Calculated properties

1. the gas-phase oxidative addition Ru(tmm)(CO)2 + Cl2 → Ru(tmm)Cl2(CO)2, tmm: trimethylenemethane: ωB97X-D3(BJ) Hirshfeld charge on the Ru in the first reactant 0.34 e, Cl-Cl distance (reacting bond in the second reactant) 1.98 Å, Cl-Cl Mayer bond order (reacting bond in the second reactant) 1.10, Hirshfeld charge on the Cl at the reaction site in the second reactant 0 e
2. the gas-phase oxidative addition Ru(acac)2(CO) + CH3CH2I → Ru(C2H5)(acac)2I(CO), acac: acetylacetonate: ωB97X-D3(BJ) Hirshfeld charge on the Ru in the first reactant 0.49 e, C-I distance (reacting bond in the second reactant) 2.13 Å, C-I Mayer bond order (reacting bond in the second reactant) 1.03, Hirshfeld charge on the C at the reaction site in the second reactant -0.08 e
3. gas-phase oxidative addition Ru(dmbd)(CO)2 + GeH4 → RuH(GeH3)(dmbd)(CO)2, dmbd: 2,3-dimethylbutadiene: ωB97X-D3(BJ) Hirshfeld charge on the Ru in the first reactant 0.30 e, Ge-H distance (reacting bond in the second reactant) 1.53 Å, Ge-H Mayer bond order (reacting bond in the second reactant) 0.96, Hirshfeld charge on the Ge in the second reactant 0.24 e